Formula  Symmetry  System  Theory  Remark  Result
HfSSe  -  isolated sheet  LDA  doubtful  conduction band minimum below the vacuum level 5.31 eV
Pb3HfTi2O9  P4/mmm  -  r2SCAN  -  electron band mass 0.77 m0
ordered In0.25Ga0.75As  Cm, No. 8  Cm ordering, 46% unlike pairs  PBEsol  -  mean atomic volume 24.2 A^3/atom
Fe7CoPdNi5  P4mm, No. 99  biaxial ε_∥ = -1.5%, (001) plane  PBEsol  -  mean atomic volume 11.0 A^3/atom
TaPt7Si8  Pm, No. 6  -  PBEsol  -  average DOS within approximately ±0.4 eV of the Fermi level 0.304 states/eV per atom
Zn7Se2Te5  R3m  -2.4% biaxial strain in the (0001) plane, other dimensions held  PBE  -  harmonic mean of the directional hole effective masses 0.221 m0; energy relative to the unstrained structure 12.47 meV per atom; avg. in-plane stress (+ = tension) -3.027 GPa
Ir2PtNiSi4  Pm, No. 6  -  PET-OMat-S (machine-learned potential)  -  formation energy -0.65 eV per atom
ScTaV2Re2  Imm2, No. 44  at 4 GPa  PBEsol  -  mean atomic volume 15.5 A^3/atom
AuIn  Imma, No. 74  -  LDA  -  average DOS within approximately ±0.2 eV of the Fermi level 0.283 states/eV per atom; mean magnitude of the group velocity on the Fermi surface 10.22 10⁵ m/s
Ca2MgPbGe2  P-4m2  +2.4% biaxial strain in the (110) plane  MACE-MPA-0 (machine-learned potential)  -  mean atomic volume 29.1 A^3/atom
CSi4  C2/m, No. 12  -  PBE  -  average DOS within approximately ±0.2 eV of the Fermi level 0.296 states/eV per atom
BiRuTi2O6  R3, No. 146  -  PBE  doubtful: it includes the strain energy of another functional's geometry  formation energy -1.85 eV per atom
YAu3  Pm-3m  -  r2SCAN  -  mean atomic volume 20.2 A^3/atom
K6ZnSe4  P63mc, No. 186  -  r2SCAN  -  mean atomic volume 32.3 A^3/atom
NbW2CN2  C2, No. 5  -  r2SCAN  -  calculated bandgap 0.00 eV
HfSnSe2Te2  -  sheet  HSEsol  doubtful: this k-mesh is coarse for a metal  workfunction 5.56 eV